Simulation summary

At the DFT-LDA level, S in C2221 (-1.5% biaxial strain in the (001) plane) shows a theoretical band-gap energy of 1.73 eV. Experiment gives unstrained S (orthorhombic, Fddd) a band gap of 2.6 eV.
At the PBEsol+DMFT level, SrPbFeNbO₆ in F4̄3m, #216 (remark: not the ground state) shows a theoretical band-gap energy of 2.50 eV.
At the vdW-DF3-opt2 level, GaAl₂P₂Sb in I4̄m2, #119 (biaxially strained by +2% in the (001) plane) shows a theoretical band-gap energy of 0.94 eV.
According to LDA (VWN), InAuSn in F4̄3m, #216 (cell parameters taken from InNiSn) has a theoretical band-gap energy of 0.00 eV.